Computed values

PET-OMat-S (machine-learned potential) gives monoclinic SrCoS2O8 [C2/m] a G_Hill of 28.17 GPa, a Young's modulus E in the Hill approximation of 71.95 GPa, an isotropic Poisson ratio (VRH) of 0.277, a longitudinal sound velocity vl (polycrystalline) of 5.162 km/s, a transverse acoustic velocity vT in polycrystalline form of 2.866 km/s and a Debye temperature from elastic constants of 397.5 K.

MACE-MPA-0 (machine-learned potential) gives tetragonal Sc4PdAg3 [P4/mmm] an incompressibility of 75 GPa.

HSE06 predicts that tetragonal tungsten hemiboride [I4/mcm] (+1.5% strain applied along the [100] axis) (remark: without LO-TO splitting) has a maximum zone-center phonon frequency (no LO-TO splitting) of 598 cm⁻¹.

r2SCAN gives ScMgAl [Imma] a mean density of states in a window of roughly ±0.2 eV centred on EF of 0.838 states/eV per atom, a Drude plasma energy ħω_p averaged over directions of 4.344 eV and a product of resistivity and electron mean free path, averaged over directions of 11.99 10⁻¹⁶ Ω m².

r²SCAN+D3(BJ)-ATM predicts that cubic Cs2NaGaBr6 [Fm-3m] (lattice fixed to that of Cs2NaInBr6) has a lowest zone-centre optic mode frequency (negative when imaginary) of 22.90 cm⁻¹, a mean clamped-ion dielectric constant of 3.154, a static refractive index n(0) averaged over directions of 1.776 and a ne − no of 0.000.

HSE06 predicts that orthorhombic In3AlP2 [Ibam] has a lowest zone-centre optic mode frequency (negative when imaginary) of 30.71 cm⁻¹.

PBEsol gives trigonal Pb5SnS4Se2 [P-3m1] a volume per atom of 26.2 A^3/atom.

PBEsol predicts that tetragonal magnesium gallium selenide [I-4] has a mean clamped-ion dielectric constant of 6.852 and a static refractive index n(0) averaged over directions of 2.618.

r²SCAN+rVV10 gives 1T-MnSe2 [P-3m1] (+2.25% biaxial strain in the (0001) plane, other dimensions held) (remark: without LO-TO splitting) a maximum zone-center phonon frequency (no LO-TO splitting) of 278 cm⁻¹.

PBEsol gives SrIn2SnO6 [R3] a conduction-band effective mass of 0.22 m0.

r2SCAN gives Sc3FeO [Pm-3m] (-1% biaxial strain in the (111) plane) (remark: without LO-TO splitting) a maximum zone-center phonon frequency (no LO-TO splitting) of 471 cm⁻¹.

PBEsol predicts that monoclinic In2CuGa3O6 [C2/m] (+3% (001) biaxial strain) has a computed energy gap of 0.00 eV.